Computed values

Crystal  Space group  Case  Theory  Remark  Bulk modulus B0 [GPa]  experimental value
tin monocarbide (SnC)  R-3m, rhombohedral  -  GGA-PBE  -  93  -
L12 LaTl3  -  -  LDA  -  59  -
Al4AsSb3  I-42m  -  SCAN  -  61  -
Ru2Ni6GeSi3  Pm  -  SevenNet-l3i5 (machine-learned potential)  -  185  -
stannous telluride (SnTe)  Fm-3m, cubic  on the lattice of GeTe  GGA-PBE  -  88  unstrained SnTe (NaCl type, Fm-3m): bulk modulus 42 GPa (mean cation polyhedral modulus, equals crystal's by symmetry)
ordered In0.75Ga0.25N  P3m1, trigonal  -  SevenNet-l3i5 (machine-learned potential)  -  133  -
Nb3V2N5  C2/m, monoclinic  -  PET-OMat-S (machine-learned potential)  not the ground state  267  -
IrCo3Si4  Pm, monoclinic  -  MACE-MPA-0 (machine-learned potential)  -  175  -
IrMnO4  Cmmm, orthorhombic  -  PET-OMat-S (machine-learned potential)  not the ground state  123  -
Pd3In5Al  P3m1, trigonal  -  MACE-MPA-0 (machine-learned potential)  -  72  -
Fe3In2  R-3m, rhombohedral  -  PET-OMat-S (machine-learned potential)  -  86  -
SnGeO2Te2  Cmmm, orthorhombic  -  SevenNet-0 (machine-learned potential)  -  65  -
SrTiO3  R3m  -  GGA-PBE  -  129  SrTiO3 (perovskite, cubic, Pm-3m): bulk modulus 172.03 GPa (298 K, isothermal, from single-crystal elastic constants, ultrasonic pulse)
Mn2Co3Ni3  P-4m2, tetragonal  -  MEAM (force field)  -  183  -
InGa2AlO6  Cm, monoclinic  -  SevenNet-l3i5 (machine-learned potential)  -  139  -
GaAlB2N4  Pm  -  GGA-PBE  -  235  -
wurtzite AlAs  P63mc  -  GFN1-xTB (tight binding)  -  67  AlAs (zincblende, F-43m): bulk modulus 77 GPa
LiAsSe2  C2/m, monoclinic  started as C2/m  PBE+D3  -  28  -
InAlPSb  R3m, rhombohedral  on the lattice of InGaPSb  PET-OMat-S (machine-learned potential)  -  53  -
AgCu2Al  Imm2, orthorhombic  -  EAM (force field)  -  116  -
rutile MnF2  P42/mnm  -  GGA-PBEsol  -  96  bulk modulus 85 GPa (rutile, 298 K, pressure derivative fixed at 4.2, high-pressure X-ray diffraction)
cubic perovskite cesium trichlorogermanate  -  -  RPBE  -  22  -
zinc-blende gallium monophosphide  -  -  GGA-PBE  -  77  bulk modulus 87.4 GPa (zincblende, EXAFS)
Pb4Si3C  P3m1, trigonal  -  SevenNet-l3i5 (machine-learned potential)  -  47  -
FeTaO2Te2  P2/m  -  PET-OMat-S (machine-learned potential)  -  102  -
Co2PtNi5  Cmmm, orthorhombic  -  MACE-MPA-0 (machine-learned potential)  -  220  -
ThOs2Ge2  I4/mmm  -  r²SCAN  -  178  -
Mn2Rh2SbIn3  Pm, monoclinic  -  MACE-MPA-0 (machine-learned potential)  -  85  -
ZnSnO3  R32  -  rigid-ion Morse (force field)  -  160  -
InGaNAs  Cm, monoclinic  -  PET-MAD-S 1.6 (machine-learned potential)  -  88  -
NiAs-type AlP  P63/mmc  -  r²SCAN  -  114  AlP (F-43m): bulk modulus 95 GPa
BaPbO2S  P4/mmm, tetragonal  -  MACE-MPA-0 (machine-learned potential)  -  49  -